DFT results

second intermediate in the aqueous cleavage of the Si-O bond of Si(OSiH3)(OH)2-OSiH3 (a cluster model of SiO2) by HF with acetic acid, 3 further explicit waters, etchant at 1 mol/L, its parts already together, associative path; at this point: adduct by ωB97M-V/SMD//B3LYP-D4 => WBI(Si–O_leaving) 0.40, intrinsic atomic orbital partial charge on the central silicon atom 1.92 e, intrinsic atomic orbital (IAO) charge of the departing oxygen -0.86 e, Wiberg bond index (WBI) for the new Si-F bond 0.52
third transition state in the aqueous cleavage of the Si-O bond of Si(OSiH3)2Cl-OSiH3 (a cluster model of SiO2) by water, 3 further explicit waters, in pure water, associative path; at this point: H transfer by ωB97M-V/SMD//B3LYP-D4 => WBI(Si–O_leaving) 0.43, intrinsic atomic orbital partial charge on the central silicon atom 1.77 e, intrinsic atomic orbital (IAO) charge of the departing oxygen -0.90 e
second intermediate in the aqueous cleavage of the Si-O bond of Si(OSiH3)2(OH)-OSiH3 (a cluster model of SiO2) by H3PO4 with H3O⁺, 3 further explicit waters, etchant at 1 mol/L, its parts already together, associative path; at this point: adduct by ωB97M-V/SMD//B3LYP-D4 => WBI(Si–O_leaving) 0.71, intrinsic atomic orbital partial charge on the central silicon atom 1.88 e, intrinsic atomic orbital (IAO) charge of the departing oxygen -1.01 e
the first intermediate in the aqueous cleavage of the Si-O bond of Si(OSiH3)3-OSiH3 (a cluster model of SiO2) by HF2⁻, 3 further explicit waters, etchant at 1 mol/L, associative path; at this point: adduct by ωB97M-V/SMD//B3LYP-D4 => WBI(Si–O_leaving) 0.52, intrinsic atomic orbital partial charge on the central silicon atom 1.88 e, intrinsic atomic orbital (IAO) charge of the departing oxygen -1.00 e, Wiberg bond index (WBI) for the new Si-F bond 0.46
the second intermediate in the aqueous cleavage of the Si-O bond of Si(OSiH3)2(NH2)-OSiH3 (a cluster model of silicon oxynitride) by H3PO4, 3 further explicit waters, etchant at 1 mol/L, associative path; at this point: adduct by ωB97M-V/SMD//B3LYP-D4 => WBI(Si–O_leaving) 0.59, intrinsic atomic orbital partial charge on the central silicon atom 1.79 e, intrinsic atomic orbital (IAO) charge of the departing oxygen -1.02 e
second transition state for Si–O bond breaking in SiO2 wet etching by aqueous F⁻ (cluster model Si(OH)3-OSi(OH)3), no further explicit waters, etchant at 1 mol/L, associative path; at this point: Si-O breaks by ωB97M-V/SMD//B3LYP-D4 => WBI(Si–O_leaving) 0.17, intrinsic atomic orbital partial charge on the central silicon atom 1.96 e, intrinsic atomic orbital (IAO) charge of the departing oxygen -1.12 e
third transition state in the aqueous cleavage of the Si-O bond of Si(OH)F2-OH by H3PO4, 3 further explicit waters, etchant at 1 mol/L, associative path; at this point: Si-O breaks by ωB97M-V/SMD//B3LYP-D4 => WBI(Si–O_leaving) 0.21, intrinsic atomic orbital partial charge on the central silicon atom 2.03 e, intrinsic atomic orbital (IAO) charge of the departing oxygen -0.74 e
first transition state in the aqueous cleavage of the Si-O bond of Si(OSiH3)3-OH (a cluster model of SiO2) by F⁻ with NH4⁺, 3 further explicit waters, etchant at 1 mol/L, its parts already together, associative path; at this point: Si-F forms by ωB97M-V/SMD//B3LYP-D4 => WBI(Si–O_leaving) 0.74, intrinsic atomic orbital partial charge on the central silicon atom 1.89 e, intrinsic atomic orbital (IAO) charge of the departing oxygen -0.88 e, Si-F Wiberg bond order (forming bond) 0.20
TS2 (Si(OSiH3)2(OH)-OSiH3 + H3PO4, Si–O cleavage, SiO2 cluster model, aq.), 3 further explicit waters, etchant at 1 mol/L, associative path; at this point: Si-O breaks by ωB97M-V/SMD//B3LYP-D4 => WBI(Si–O_leaving) 0.23, intrinsic atomic orbital partial charge on the central silicon atom 1.89 e, intrinsic atomic orbital (IAO) charge of the departing oxygen -0.86 e
intermediate in the aqueous cleavage of the Si-O bond of Si(OSiH3)2(CH3)-OSiH3 (a cluster model of a low-k organosilicate) by OH⁻ with N(CH3)4⁺, 3 further explicit waters, etchant at 1 mol/L, its parts already together, associative path; at this point: adduct by ωB97M-V/SMD//B3LYP-D4 => WBI(Si–O_leaving) 0.65, intrinsic atomic orbital partial charge on the central silicon atom 1.74 e, intrinsic atomic orbital (IAO) charge of the departing oxygen -1.00 e
the first transition state in the aqueous cleavage of the Si-O bond of Si(OH)3-OSiH3 (a cluster model of SiO2) by NH3, 3 further explicit waters, etchant at 1 mol/L, associative path; at this point: Si-N forms by ωB97M-V/SMD//B3LYP-D4 => WBI(Si–O_leaving) 0.62, intrinsic atomic orbital partial charge on the central silicon atom 1.89 e, intrinsic atomic orbital (IAO) charge of the departing oxygen -1.01 e, Si-N Wiberg bond order (forming bond) 0.20
first intermediate in the aqueous cleavage of the Si-O bond of Si(OSiH3)(OH)2-OSiH3 (a cluster model of SiO2) by H2O2 (keeping its O-O bond), 3 further explicit waters, etchant at 1 mol/L, associative path; at this point: adduct by ωB97M-V/SMD//B3LYP-D4 => WBI(Si–O_leaving) 0.58, intrinsic atomic orbital partial charge on the central silicon atom 1.86 e, intrinsic atomic orbital (IAO) charge of the departing oxygen -1.03 e
the third transition state in the aqueous cleavage of the Si-O bond of Si(OSiH3)(OH)2-OSiH3 (a cluster model of SiO2) by HF, 3 further explicit waters, etchant at 1 mol/L, associative path; at this point: Si-O breaks by ωB97M-V/SMD//B3LYP-D4 => WBI(Si–O_leaving) 0.20, intrinsic atomic orbital partial charge on the central silicon atom 1.95 e, intrinsic atomic orbital (IAO) charge of the departing oxygen -0.86 e
the first intermediate in the aqueous cleavage of the Si-O bond of Si(OSiH3)(OH)F-OSiH3 (a cluster model of SiO2) by water, 3 further explicit waters, in pure water, associative path; at this point: adduct by ωB97M-V/SMD//B3LYP-D4 => WBI(Si–O_leaving) 0.69, intrinsic atomic orbital partial charge on the central silicon atom 1.92 e, intrinsic atomic orbital (IAO) charge of the departing oxygen -1.02 e
first transition state in the aqueous cleavage of the Si-O bond of Si(OH)3-OSi(OH)3 (a cluster model of SiO2) by OH⁻ with N(CH3)4⁺, 3 further explicit waters, etchant at 1 mol/L, its parts already together, associative path; at this point: Si-O forms and 2 H transfers by ωB97M-V/SMD//B3LYP-D4 => WBI(Si–O_leaving) 0.67, intrinsic atomic orbital partial charge on the central silicon atom 1.87 e, intrinsic atomic orbital (IAO) charge of the departing oxygen -1.02 e, Si-O Wiberg bond order (forming bond) 0.41
the second transition state in the aqueous cleavage of the Si-O bond of Si(OH)2F-OSi(OH)3 (a cluster model of SiO2) by H2F3⁻, 3 further explicit waters, etchant at 1 mol/L, associative path; at this point: H transfer by ωB97M-V/SMD//B3LYP-D4 => WBI(Si–O_leaving) 0.40, intrinsic atomic orbital partial charge on the central silicon atom 1.97 e, intrinsic atomic orbital (IAO) charge of the departing oxygen -0.91 e
SiF3-OSiH3 cluster model of SiO2 at the first transition state of silicon–oxygen bond scission by HF2⁻ in water, 3 further explicit waters, etchant at 1 mol/L, associative path; at this point: Si-F forms and H transfer by ωB97M-V/SMD//B3LYP-D4 => WBI(Si–O_leaving) 0.78, intrinsic atomic orbital partial charge on the central silicon atom 2.09 e, intrinsic atomic orbital (IAO) charge of the departing oxygen -1.02 e, Si-F Wiberg bond order (forming bond) 0.16